Crystal	Space group	System	Method	Work function [eV]
Al₃Rh	No. 123	(110) facet, 6.0 Å film	DFT (LDA)	4.7